Simulation summary

compound; symmetry; case; functional; remark; result
tetragonal AlNi2Ta; P4/mmm, No. 123; -; DFT-PBEsol; -; "single-crystal elastic constant C13 162.1 GPa; single-crystal elastic constant C33 278.9 GPa; single-crystal elastic constant C44 133.1 GPa; Poisson's ratio from the Hill-averaged bulk and shear moduli 0.315; longitudinal wave speed cL in a polycrystal 5.427 km s⁻¹; transverse sound velocity vt of the polycrystalline aggregate 2.822 km s⁻¹"
rhombohedral MgPt4Sn2Sr; R-3m, No. 166; -; DFT (r2SCAN); -; E_form -0.74 eV/atom
tetragonal Mn2Mo3Ni3Pt2; P4/mmm, No. 123; on the lattice of Mn2Fe3Pt2Ni3; v2-sregTM; -; magnetic moment per atom 0.76 μB/atom
monoclinic ordered In4SbAs0.5P1.5; Pm, No. 6; -; hybrid DFT (HSE06); -; average volume per atom 24.4 Å3/atom
cubic ordered GaAs0.75P0.25; P-43m, No. 215; -; PET-OMAD-S (machine-learned potential); -; "calculated Vickers hardness (empirical relation) 5.838 GPa; longitudinal wave speed cL in a polycrystal 4.849 km s⁻¹; transverse sound velocity vt of the polycrystalline aggregate 2.770 km s⁻¹; elastic Debye temperature θD 326.9 K"
C22H15Br2O6P; P1; -; rVV10; -; calculated band gap 3.13 eV
tetragonal AcFeO4Sr; I4mm, No. 107; spins up-up-down; hybrid DFT (HSE06); -; largest local magnetic moment (spin contribution) 4.129 μ_B
tetragonal Au2NbPd9; I4/mmm, No. 139; -; DFT (r2SCAN); -; average volume per atom 15.5 Å3/atom
rhombohedral CH6BF4N3; R3m, No. 160; at 3 GPa; PBEsol+D3(BJ); without LO-TO splitting; top zone-centre optical mode 3472 cm^-1
CaMg2AsSb; P3m1; -; hybrid DFT (HSE06); -; calculated Eg^dir 1.698 eV
tetragonal Mo5Ta2; I4/mmm, No. 139; -; DFT (LDA); -; average volume per atom 15.7 Å3/atom
tetragonal ordered Cd0.5Zn0.5Se0.25Te0.75; P-4m2, No. 115; -; DFT-PBEsol; -; extinction coefficient k at 193 nm 2.348
tetragonal CaO2; I4/mmm, No. 139; at 12 GPa; DFT (r2SCAN); -; calculated Eg^dir 3.503 eV
monoclinic PtS4Ta; P2/m, No. 10; at 1 GPa; rVV10; -; mean density of states in a window of roughly ±0.2 eV centred on EF 0.577 states/eV per atom
trigonal P2Pb2Ra; P-3m1, No. 164; -; TM; -; average volume per atom 31.2 Å3/atom
trigonal S5TeTi3; P31m, No. 157; on the lattice of Hf3S5Te; rev-vdW-DF2; -; "Hill shear modulus 14.52 GPa; E_VRH 31.18 GPa; single-crystal elastic constant C11 75.03 GPa; single-crystal elastic constant C12 4.80 GPa; single-crystal elastic constant C13 -0.37 GPa"